Calculated properties

a-Ga-Zn-O (cation ratio Ga:Zn = 1:1), O atom (bonded to 2 Ga and 1 Zn; 3.05 Å from the defect) at an O vacancy (charge +2; the missing O was bonded to 1 Ga and 3 Zn; nearest metals Ga at 2.1 Å, Zn at 2.2 Å, Zn at 2.2 Å, Zn at 2.2 Å and Ga at 3.0 Å); r2SCAN (remark: not checked against measurements; a learned potential made the glass; includes a lasting rearrangement of the glass; without the cell's charged background, about 0.2 eV higher per unit of positive charge; with the core hole its sign may differ); initial-state O 1s binding-energy shift (relative to its element's mean in the defect-free film): 0.45 eV; initial-state O 1s binding-energy shift (relative to the same atom without the defect): 0.13 eV
amorphous InGaZnO4 (cooled at 270 K/ps), O atom (bonded to 2 In, 1 Ga and 1 Zn; 3.67 Å from the defect) at interstitial H (charge -1; as a hydroxyl; nearest metals Zn at 2.2 Å, Zn at 2.3 Å, In at 2.5 Å, In at 2.6 Å and In at 2.7 Å); r2SCAN (remark: not checked against measurements; a learned potential made the glass; metals trap two of the electrons, and in HSE06 such forms are almost never as stable as charge +1; includes a lasting rearrangement of the glass; without the cell's charged background, about 0.2 eV higher per unit of positive charge; with the core hole its sign may differ); initial-state O 1s binding-energy shift (relative to its element's mean in the defect-free film): 0.64 eV; initial-state O 1s binding-energy shift (relative to the same atom without the defect): 0.01 eV
a-In-Ga-O (cation ratio In:Ga = 1:2), O atom (bonded to 1 In and 3 Ga; 3.11 Å from the defect) at an O vacancy holding one H (charge +1; as H on metal; the missing O was bonded to 1 In and 2 Ga; nearest metals Ga at 1.9 Å, Ga at 2.0 Å, In at 2.3 Å, In at 3.3 Å and Ga at 3.5 Å); r2SCAN (remark: not checked against measurements; a learned potential made the glass; without the cell's charged background, about 0.2 eV higher per unit of positive charge; with the core hole its sign may differ); initial-state O 1s binding-energy shift (relative to its element's mean in the defect-free film): 0.24 eV; initial-state O 1s binding-energy shift (relative to the same atom without the defect): 0.22 eV
amorphous In-Ga-Zn oxide (In:Ga:Zn = 1:1:2), O atom (bonded to 1 Ga and 3 Zn; to 1 In, 1 Ga and 1 Zn without the defect; 2.18 Å from the defect) at an O vacancy (charge +2; the missing O was bonded to 2 Ga and 1 Zn; nearest metals Zn at 1.9 Å, Ga at 2.2 Å, Zn at 2.5 Å, Zn at 2.6 Å and Ga at 2.9 Å); r2SCAN (remark: not checked against measurements; a learned potential made the glass; includes a lasting rearrangement of the glass; without the cell's charged background, about 0.2 eV higher per unit of positive charge; with the core hole its sign may differ); initial-state O 1s binding-energy shift (relative to its element's mean in the defect-free film): 0.24 eV; initial-state O 1s binding-energy shift (relative to the same atom without the defect): 0.69 eV
amorphous In-Ga-Zn oxide (In:Ga:Zn = 4:2:3), O atom (bonded to 3 In; 3.12 Å from the defect) at an O vacancy holding one H (charge +1; as H on metal; the missing O was bonded to 3 In; nearest metals In at 2.0 Å, In at 2.5 Å, Zn at 2.8 Å, In at 2.9 Å and In at 3.3 Å); r2SCAN (remark: not checked against measurements; a learned potential made the glass; without the cell's charged background, about 0.2 eV higher per unit of positive charge; with the core hole its sign may differ); initial-state O 1s binding-energy shift (relative to its element's mean in the defect-free film): -0.37 eV; initial-state O 1s binding-energy shift (relative to the same atom without the defect): 0.11 eV
amorphous In-Ga-Zn oxide (In:Ga:Zn = 3:1:1), O atom (bonded to 3 In and 1 Zn; 3.93 Å from the defect) at interstitial H (charge -1; as H on metal; nearest metals Zn at 1.7 Å, In at 1.9 Å, Zn at 2.3 Å, In at 2.7 Å and In at 3.3 Å); r2SCAN (remark: not checked against measurements; a learned potential made the glass; usually not the lowest form at this charge; includes a lasting rearrangement of the glass; without the cell's charged background, about 0.2 eV higher per unit of positive charge; with the core hole its sign may differ); initial-state O 1s binding-energy shift (relative to its element's mean in the defect-free film): 0.00 eV; initial-state O 1s binding-energy shift (relative to the same atom without the defect): 0.00 eV
amorphous 4:1:1 indium-gallium-zinc oxide, O atom (bonded to 4 In; 3.38 Å from the defect) at an O vacancy (charge +2; the missing O was bonded to 3 In and 1 Ga; nearest metals In at 2.2 Å, In at 2.4 Å, Ga at 2.6 Å, In at 2.8 Å and In at 3.8 Å); r2SCAN (remark: not checked against measurements; a learned potential made the glass; without the cell's charged background, about 0.2 eV higher per unit of positive charge; with the core hole its sign may differ); initial-state O 1s binding-energy shift (relative to its element's mean in the defect-free film): 0.23 eV; initial-state O 1s binding-energy shift (relative to the same atom without the defect): 0.20 eV
amorphous 5:1:6 indium-gallium-zinc oxide, O atom (bonded to 1 In and 3 Zn; 3.01 Å from the defect) at interstitial H (charge -1; as a hydroxyl; nearest metals Zn at 2.3 Å, Zn at 2.4 Å, Zn at 2.8 Å, Zn at 2.8 Å and In at 2.8 Å); r2SCAN (remark: not checked against measurements; a learned potential made the glass; it may ionize in a larger cell; metals trap two of the electrons, and in HSE06 such forms are almost never as stable as charge +1; includes a lasting rearrangement of the glass; without the cell's charged background, about 0.2 eV higher per unit of positive charge; with the core hole its sign may differ); initial-state O 1s binding-energy shift (relative to its element's mean in the defect-free film): 0.19 eV; initial-state O 1s binding-energy shift (relative to the same atom without the defect): 0.16 eV